Simulation summary

Task: estimate the TASK on r2SCAN geometries result for the P-4m2 phase of Si3Ge with arsenic substituted for 0.521% of its silicon atoms (1.9×10²⁰ dopants per cm³) (ordered alloy host, neutral dopants in a periodic supercell, site with 2 Si and 2 Ge neighbors, lattice fixed at undoped r2SCAN values, C2v site, without spin-orbit coupling) (remark: the same calculation in HSE06 missed its lab check; another form is close in energy, and other methods may prefer it; the sampled k-points may miss some valleys).
Answer: optical effective mass (undoped host with as many electrons in jellium) 0.445 m_e and unscreened plasma energy (undoped host with as many electrons in jellium) 0.764 eV

Q: What does TASK on r2SCAN geometries give for the F-43m phase of BP with Ge-for-B substitution at 6.25% of the B positions (doping level 2.7×10²¹ cm⁻³) (periodically repeated neutral dopants, lattice constants fixed at the undoped r2SCAN values, no SOC) (remark: the same calculation in HSE06 missed its lab check)?
A: The optical effective mass (undoped host with as many electrons in rigid bands) is 0.418 m_e and the unscreened plasma energy (undoped host with as many electrons in rigid bands) is 2.97 eV.

Q: What does r²SCAN give for anatase TiO2:Cl (I41/amd) with Cl_O on 1.56% of O sites, 9.1×10²⁰ cm⁻³ (neutral dopant superlattice, lattice fixed at the undoped r2SCAN value, Cs site, without SOC) (remark: the same calculation in HSE06 missed its lab check; another form is close in energy, and other methods may prefer it)?
A: The optical effective mass (undoped host with as many electrons in rigid bands) is 0.878 m_e and the unscreened plasma energy (undoped host with as many electrons in rigid bands) is 1.20 eV.